Computed values

HSE06 predicts that the (001) surface of orthorhombic Ag2SeO4 (silver selenate) (Fddd, No. 70) (t_film = 15.7 Å) has an electron affinity of 4.86 eV.
HISS predicts that the (001) surface of SnGe3 (Cmcm) (8.3 Å film, hydrogen-capped) has a calculated band gap of 1.68 eV.
PBEsol gives the (001) surface of scheelite-type lutetium orthophosphate (t_film = 11.0 Å) an electron affinity of 2.27 eV.
r2SCAN gives the (100) surface of tetragonal Sr6MgAg (I4/mmm, No. 139) (t_film = 11.4 Å) a work function of 2.64 eV.
SevenNet-0 (machine-learned potential) predicts that the (100) surface of Mg2Cd3Se2Te3 (Imm2) (6.7 Å film) (remark: doubtful: the cells may differ in a second way, such as a distortion that only some of them made, so their differences needn't come from the stated change) has a surface energy of 0.27 J/m2.
r2SCAN predicts that Te(As) (site 1 of 2) in triclinic Sc6P2As3Sb (P-1, No. 2) (substitution level 1/9) has a lattice constant a of 3.903 Å, a lattice constant b of 7.824 Å, a lattice constant c of 8.708 Å, a mean distance from the doped site to its 6 nearest neighbours of 2.854 Å and a change in volume per atom of 1.393 %.
TM gives monoclinic ordered SbSe0.5S1.5 (Cm, No. 8) a calculated band gap of 1.15 eV.
PBEsol gives monoclinic CaMg2Hg3O6 (C2/m, No. 12) a static dielectric constant of 8.5.
HSE06 gives the (110) surface of orthorhombic Sr2ZnPAs (Cmc2_1, No. 36) (t_film = 16.3 Å) an electron affinity of 1.72 eV.
rMS-RPBEl predicts that the (110) surface of tetragonal PtNi4 (I4/m, No. 87) (t_film = 4.0 Å) has a calculated band gap of 0.00 eV.
r2SCAN predicts that monoclinic Sc2TaBC (C2, No. 5) has a calculated band gap of 0.00 eV.
HSEsol predicts that the (010) surface of monoclinic Hg3SSe2 (Cc, No. 9) (t_film = 12.8 Å) has an electron affinity of 4.94 eV.